{"formula": "InGaZnO4 quenched into the amorphous state at 3 K ps⁻¹", "case": "In atom (neighbours O at 2.06, 2.10, 2.11 and 2.13 Å; nearest metal Zn at 3.21 Å; 4.26 Å from the defect) at an O vacancy (charge +1; the missing O was bonded to 1 Ga and 2 Zn; nearest metals Ga at 1.5 Å, Zn at 2.0 Å, Zn at 2.0 Å, Ga at 2.9 Å and Ga at 3.0 Å)", "xc": "r²SCAN", "remark": "a learned potential made the glass; this form is never the stable one in HSE06", "l = 0 component of the spin population in the atom's PAW augmentation sphere [electrons]": 0.006, "on-site p spin magnetisation within the PAW radius [electrons]": 0.002, "d contribution to the atomic spin moment inside the PAW sphere [electrons]": 0.001}